First-principles data

intermediate in the insertion reaction SiHCl₃ + SiH₂ → SiH₃SiCl₃ in the gas phase, singlet spin state, old bonds retained alongside the new
functional: PBE0-D3(BJ)//ωB97X-D3(BJ)
remark: not checked against measurements
enthalpy at 298 K relative to the separated reactants: -98.3 kJ/mol

an intermediate of the gas-phase reaction HN(CH3)2 + Si(OH)3(Si(OH)3) → SiH(OH)3 + Si(OH)3(N(CH3)2), singlet, whose only reacting bonds are the old H-N and the new Si-N; second reactant: a molecular model of an oxygen vacancy, which is an Si-Si bond; surface modeled: silica
functional: r2SCAN-D4//ωB97X-D3(BJ)
remark: not checked against measurements
enthalpy at 298 K relative to the separated reactants: 19.8 kJ/mol

intermediate in the gas-phase ligand metathesis TiBr₄ + Al(CH₃)₂Cl → TiBr₃Cl + Al(CH₃)₂Br, singlet spin state, old bonds retained alongside the new
functional: PBE0-D3(BJ)//ωB97X-D3(BJ)
remark: not checked against measurements
enthalpy at 298 K relative to the separated reactants: -50.5 kJ/mol

the reactant complex of the gas-phase reaction MoCl5 + cyclo[OSiH2OSiH2] → Mo(OSiH2OSiH2Cl)Cl4, doublet; second reactant: a molecular model of a siloxane ring of two Si; surface modeled: silica
functional: PBE0-D3(BJ)//ωB97X-D3(BJ)
remark: not checked against measurements
enthalpy at 298 K relative to the separated reactants: -81.0 kJ/mol

prereaction complex for SiCl(CH₃)₃(g) + HOSiH₂OSiH₂OH(g) → Si(CH₃)₃(OSiH₂OSiH₂OH)(g) + HCl(g), singlet; second reactant: a molecular model of a pair of neighbouring silanols; surface modeled: silica
functional: ωB97M-V//ωB97X-D3(BJ)
remark: not checked against measurements
enthalpy at 298 K relative to the separated reactants: -27.5 kJ/mol

intermediate in the gas-phase ligand metathesis WCl₆ + BH₃ → WHCl₅ + BH₂Cl, singlet spin state, old bonds retained alongside the new
functional: ωB97M-V//ωB97X-D3(BJ)
remark: not checked against measurements
enthalpy at 298 K relative to the separated reactants: -54.7 kJ/mol

product complex of the gas-phase ligand exchange Pt(acac)2 + AlH3 → PtH(acac) + AlH2(acac), singlet; acac: acetylacetonate
functional: ωB97M-V//ωB97X-D3(BJ)
remark: not checked against measurements
enthalpy at 298 K relative to the separated reactants: -191.9 kJ/mol

the product complex of the gas-phase ligand exchange ZrF4 + Si2H6 → ZrHF3 + SiH3SiH2F, singlet
functional: r2SCAN-D4//ωB97X-D3(BJ)
remark: not checked against measurements
enthalpy at 298 K relative to the separated reactants: 67.4 kJ/mol

intermediate in the gas-phase ligand metathesis ZrF₄ + Al(C₂H₅)₃ → Zr(C₂H₅)F₃ + Al(C₂H₅)₂F, singlet spin state, old bonds retained alongside the new
functional: ωB97M-V//ωB97X-D3(BJ)
remark: not checked against measurements
enthalpy at 298 K relative to the separated reactants: -99.3 kJ/mol

the product complex of the gas-phase ligand exchange WCl6 + Al(CH3)3 → W(CH3)Cl5 + Al(CH3)2Cl, singlet
functional: PW6B95-D3(BJ)//ωB97X-D3(BJ)
remark: not checked against measurements
enthalpy at 298 K relative to the separated reactants: -108.6 kJ/mol

product-side complex along the gas-phase abstraction path from TiF₄ + SiCl₃ to TiF₃ + SiCl₃F, spin-1/2 state
functional: PBE0-D3(BJ)//ωB97X-D3(BJ)
remark: not checked against measurements
enthalpy at 298 K relative to the separated reactants: -95.8 kJ/mol

pre-abstraction complex for HfI₄ + H → HfI₃ + HI (gas phase), spin-1/2 state
functional: PW6B95-D3(BJ)//ωB97X-D3(BJ)
remark: not checked against measurements; strong spin-orbit coupling is left out
enthalpy at 298 K relative to the separated reactants: -39.0 kJ/mol

gas-phase CrO₂Cl₂ + Zn(C₂H₅)₂ ligand-exchange product complex before dissociation into CrO₂(C₂H₅)Cl and Zn(C₂H₅)Cl, S = 0
functional: PW6B95-D3(BJ)//ωB97X-D3(BJ)
remark: not checked against measurements
enthalpy at 298 K relative to the separated reactants: -141.6 kJ/mol

pre-reactive complex for the protonolysis reaction ZrCl₄ + HCOOH → Zr(HCOO)Cl₃ + HCl in the gas phase, S = 0
functional: PW6B95-D3(BJ)//ωB97X-D3(BJ)
remark: not checked against measurements
enthalpy at 298 K relative to the separated reactants: -68.2 kJ/mol

gas-phase CuCl + Si₂Cl₆ silylation product complex before separation into Cu(SiCl₃) and SiCl₄, S = 0
functional: ωB97M-V//ωB97X-D3(BJ)
remark: not checked against measurements
enthalpy at 298 K relative to the separated reactants: -94.0 kJ/mol

the product complex of the gas-phase ligand exchange MoOF4 + SiH2Cl2 → MoOClF3 + SiH2ClF, singlet
functional: r2SCAN-D4//ωB97X-D3(BJ)
remark: not checked against measurements
enthalpy at 298 K relative to the separated reactants: -54.7 kJ/mol